Simulation summary

At the DFT-r2SCAN level, Mg2NiZn3 (R-3m) shows an elastic constant (C11) of 171 GPa, an elastic constant (C12) of 55.7 GPa, an elastic constant (C13) of 47.5 GPa, an elastic constant (C33) of 195 GPa, an elastic constant (C44) of 64.3 GPa and an elastic constant (C14) of 10.3 GPa. According to DFT-r2SCAN, Sr₂RhHfO₆ (#12) has a site moments (Rh) of 0.50 μB. According to DFT-HSE06, Mg₄SnBiN (#63) has a calculated band gap of 0.00 eV. At the r2SCAN+rVV10 level, Ca₂PdSb (#11) shows a nearest neighbours (Pd–Sb) of 2.76 Å and a nearest neighbours (Ca–Pd) of 3.06 Å. At the r2SCAN + SOC level, CsCdP (#129) shows a r2SCAN gap with the coupling of 0.65 eV. According to r2SCAN+rVV10, RbGeClF₂ (#11) has an energy above hull of 66 meV/atom, a cohesive energy of 3.88 eV/atom and a density of 3.39 g/cm³. According to DFT-HSE06, Rb₂AcNpO₆ (#225) has a calculated least direct gap of 3.01 eV, a calculated band gap with spin-orbit coupling of 2.44 eV and a calculated least direct gap with spin-orbit coupling of 2.48 eV. At the r2SCAN+rVV10 level, Rb₃U₂TiS₆ (#12) shows a states at Fermi level with spin-orbit coupling of 0.30 per eV per atom. According to DFT-r2SCAN, Mg₅NbRh₆ (#65) has an interband ε2 (0.5 eV) of 63, an interband ε2 (0.75 eV) of 39, an interband ε2 (1 eV) of 24, an interband ε2 (1.25 eV) of 21, an interband ε2 (1.5 eV) of 21 and an interband ε2 (2 eV) of 21. According to DFT-r2SCAN, Sr₃RhTi₂O₉ (#164) has a unscreened plasma energy of free electrons of 1.55 eV, a least unscreened plasma energy over polarisations of 0.80 eV, a lowest plasmon of 0.79 eV, a width of clear window above plasmon of 1.25 eV, a sunlight absorbed by an opaque piece of 79 % and a daylight through a 10 nm film of 79 %. At the DFT-r2SCAN level, Rb₂KPuF₆ (#14) shows a magnetisation of 0.28 T. At the r2SCAN+rVV10 level, C6H6O4 (P21/m) shows a mean Bader basin volume (C) of 7.3 Å³, a mean Bader basin volume (H) of 6.0 Å³ and a mean Bader basin volume (O) of 15.5 Å³. According to DFT-r2SCAN, Y₂ZnGa₃ (#156) has a mean interband ε2 from 800 to 2500 nm of 27. At the DFT-r2SCAN level, Sc4InSnN (Cmcm) shows a nearest neighbours (Sc–N) of 2.19 Å, a nearest neighbours (Sc–Sn) of 3.03 Å and a nearest neighbours (Sc–In) of 3.04 Å. According to DFT-r2SCAN, Ba₂ThIrO₆ (#225) has a plasma frequency of 1.86 eV, a rms Fermi velocity of 2.26 ×10⁵ m/s, a resistivity times mean free path of 33.2 ×10⁻¹⁶ Ω m² and a spin polarisation of current of -100 %. At the r2SCAN+rVV10 level, Rb2TcI4Br2 (I4/mmm) shows a magnetic moment of 0.00 μB per atom.